DFT-r2SCAN gives the Cd_Hf defect in monoclinic hafnium oxide [P2₁/c, #14] (total magnetic moment 2 μB for q = +2 and 1 μB for q = +1) (remark: the same atoms are lower as another defect; one charge would lose its carrier to a band; depends on the cell's size; the host also self-traps holes; such energies were too low in their lab check) a vertical optical ionization energy, hole to the valence band, initial charge state +2 of 0.12 eV.

HISS gives As on N's site in β-Si3N4 [P63/m] (on the N site with 3 Si neighbours at a mean 1.74 Å, net spin 1 μB at charge -1 and 0 μB at charge -2, in a metastable form at charge -2) (remark: one charge is never the lowest (negative U); such values missed their lab check) a vertical photoionisation energy for electron release from charge state -2 of 2.78 eV and a vertical optical emission energy, defect to valence band, charge -2 before capture of 3.85 eV.

DFT-r2SCAN gives the Br_O defect in alpha-quartz silica [P3₂21, #154] (total magnetic moment 0 μB for q = +1 and 1 μB for q = 0) (remark: such energies were too low in their lab check) a vertical photoionisation energy for electron release from charge state 0 of 5.11 eV and a vertical optical emission energy, defect to valence band, charge 0 before capture of 1.49 eV.